DFT results

compound	space group	system	method	remark	result
PtAl$_2$	Fm$\bar{3}$m, cubic	freestanding 1.08 nm thick membrane with (100) surface orientation, made, 7 atomic layers, Al-terminated on both sides, T = 300 K, transport along [001]	RPBE on rescaled r2SCAN geometries	not checked against measurements	width-normalised ballistic conductance for a chemical potential shift of -0.2 eV 10.8 G₀/nm; width-normalised ballistic conductance for a chemical potential shift of -0.1 eV 10.9 G₀/nm; width-normalised ballistic conductance for a chemical potential shift of +0.1 eV 10.0 G₀/nm; width-normalised ballistic conductance for a chemical potential shift of +0.2 eV 11.3 G₀/nm
amorphous GaZnO_x (Ga/Zn = 5/1)	-	O atom (bonded to 2 Ga and 1 Zn at 1.78 to 2.11 Å), pristine structure from quench run 4	r2SCAN with semicore states	such values missed their lab check; a learned potential made the glass	¹⁷O quadrupole coupling C_Q (eQV_zz/h) -4.76 MHz